GW (G₀W₀@PBE) run on ZrHfPbBaO₆ [Pmmm, orthorhombic] finished: calculated lowest direct bandgap = 4.433 eV
PBEsol run on SiSn [Cm, monoclinic] finished: V/N = 26.6 Å³/atom
HSE06@PBE run on Bi₂O₂Te [R3m, rhombohedral], under an applied pressure of 4 GPa finished: calculated lowest direct bandgap = 0.735 eV
PBEsol run on AlGaNi₈Y₂ [Cmmm, orthorhombic] finished: lattice parameter along the a axis = 4.931 Å, length of lattice vector b = 8.352 Å, lattice constant c = 7.931 Å, ρ = 7.565 g cm⁻³, mean nearest-neighbour (NN) spacing = 2.481 Å
non-SCC DFTB (tight binding) run on high quartz (SiO₂), (0001)-plane biaxial strain: +1.6%, cell clamped out of plane finished: strain-induced change in total energy = 6.223 meV atom⁻¹, ⟨σ∥⟩ (tension positive) = 4.686 GPa
r2SCAN+D3(BJ) run on CuSr₂O₂Br₂ [I4/mmm, tetragonal], +0.75% [001] uniaxial strain finished: near-Fermi-level density of states (DOS, window half-width ≈ 0.2 eV) = 0.120 states/eV per atom, strain-induced change in total energy = 0.039 meV atom⁻¹, uniaxial stress σ (positive in tension) = 0.182 GPa
r²SCAN run on ThCr2Si2-type Ru₂BaAs₂ (remark: without LO-TO splitting) finished: highest-frequency Γ mode without LO–TO splitting = 278 cm^-1
PBE0@PBE run on Al₂Ga₂P₃As [Pm, monoclinic] finished: calculated lowest direct bandgap = 2.715 eV
HSE06@PBE run on orthorhombic BiF₃, (001)-plane biaxial strain: -4.5%, cell clamped out of plane finished: calculated lowest direct bandgap = 6.065 eV
SevenNet-l3i5 (machine-learned potential) run on TiRuBi₂O₆ [P4/mmm, tetragonal] finished: E_f = -1.36 eV atom⁻¹
revPBE run on TaTiC₂ [R3m, rhombohedral], (0001)-plane biaxial strain: +2%, cell clamped out of plane finished: near-Fermi-level density of states (DOS, window half-width ≈ 0.2 eV) = 0.367 states/eV per atom, average electron speed at the Fermi level = 4.684 10⁵ m/s
PET-MAD-S 1.6 (machine-learned potential) run on SiGe₅P₈ [Pm, monoclinic] finished: softest optical mode frequency at q = 0 (negative if unstable) = -127.8 cm^-1
mBJ run on TaSc₃O₇ [C222₁, orthorhombic] (remark: doubtful) finished: orientationally averaged effective hole mass (harmonic average) = 2.671 m_0
PBE run on V₃In₃N₈ [P6̄, hexagonal], (0001) in-plane biaxial strain of -2.4% finished: (0001) out-of-plane strain = 1.479 %
PBEsol+D3 run on ZnCdSe₂ [P3m1, trigonal] finished: V/N = 25.1 Å³/atom
PBE run on TiSiO₄ [Cmmm, orthorhombic], (010) in-plane biaxial strain of +1% finished: electron effective mass m* = 0.81 m_0
r²SCAN run on NbNa₃O₈ [I4̄2m, tetragonal] finished: electron effective mass m* = 2.47 m_0
PBE run on Sn₂Cu₃Ag₃ [Pm, monoclinic], (001) in-plane biaxial strain of +2% finished: longest Cu–neighbour distance in the first coordination sphere = 3.229 Å, (001) out-of-plane strain = -3.397 %
PBEsol run on KMnBi [P4/nmm] finished: bulk elastic modulus = 22 GPa
PET-MAD-S 1.6 (machine-learned potential) run on PbSrF4 [R-3m] finished: E_f = -3.44 eV atom⁻¹
PBEsol run on Ni₃Nb [Pmmn, orthorhombic], (001) in-plane biaxial strain of +0.75% finished: longest Ni–neighbour distance in the first coordination sphere = 2.655 Å, (001) out-of-plane strain = -0.656 %
PBEsol+D3(BJ) run on CuAu-ordered GaInP₂ [P4̄m2, tetragonal] finished: orientationally averaged effective hole mass (harmonic average) = 0.135 m_0
PET-OMat-S (machine-learned potential) run on Ni₅Pd₆Mn [P4/mmm, tetragonal] finished: V/N = 13.2 Å³/atom
PBE+U run on SnNi₄O₈ [R3̄m, rhombohedral] finished: largest atomic spin magnetic moment = 1.790 μ_B